Calculated properties

According to DFT (r2SCAN), the (11-20) facet of wurtzite AlP has a surface energy of 0.9 J/m².
According to r²SCAN+rVV10, CuAlTe2 in No. 14 has a calculated least direct gap of 1.79 eV. In experiments on CuAlTe2 (I-42d), the band gap is 2.06 eV.
At the DFT (r2SCAN) level, CuTiVS4 in No. 51 shows a volume of 18 Å³ per atom.
At the r²SCAN+rVV10 level, La5CTe4 in No. 87 shows a formation energy of -1.5 eV per atom.
According to DFT-PBEsol, Pt4Bi3Sb5 in No. 146 has a shear modulus of 48 GPa and a Young's modulus of 126 GPa.
According to DFT (r2SCAN), SrCaBiTaO6 in No. 4 has a density of 7.27 g/cm³, an energy above competing phases of 29 meV/atom and a cohesive energy of 5.91 eV/atom.
According to r²SCAN+rVV10, Ga2GeTe2 in No. 164 has a net magnetic moment of 0.0 μB per atom.
According to DFT (r2SCAN), the (001) facet of CaAl2O4 in No. 11 has a surface energy of 1.3 J/m².
According to r²SCAN+rVV10, LiAl2SbTe2 in No. 119 has a net magnetic moment of 0.0 μB per atom.
According to DFT (r2SCAN), the (111) surface of IrCu2Zn5 in P4/mmm has a surface energy of 1.3 J/m².
According to DFT (r2SCAN), Mg4Rh6PtAs6 in No. 229 has a shear modulus of 60 GPa and a Young's modulus of 157 GPa.
At the DFT (r2SCAN) level, Mg7Zn4RuF24 in No. 47 shows a net magnetic moment of 0.0 μB per atom.
At the HSE06+D3 level, RhAs11S12Br12 in No. 1 shows a net magnetic moment of 0.0 μB per atom.
At the DFT (r2SCAN) level, LuBi3O6 in R-3 shows a depth of the self-trapped electron's level of 1.93 eV, an electron self-trapping energy of 0.48 eV and a self-trapping energy of an electron on a metal or metalloid of 0.48 eV.
At the learned potential, on a structure that it relaxed and DFT didn't level, the (001) facet of IrPt in No. 129 (slab: large) shows an adsorption energy of H2O by a learned potential, on a structure that it relaxed and DFT didn't of -0.32 eV, an adsorption energy of NH3 by a learned potential, on a structure that it relaxed and DFT didn't of -0.96 eV and an adsorption energy of H2O less that of NH3 by a learned potential, on a structure that it relaxed and DFT didn't of 0.64 eV.
According to DFT (r2SCAN), La4Cu3Si3Br in No. 187 has a formation energy of -0.9 eV per atom.